First-principles data

Task: estimate the HSE06 result for Cu8Li3Zn3 (space group #12) (remark: doubtful: it includes the strain energy of another functional's geometry).
Answer: formation energy per atom -0.1 eV/atom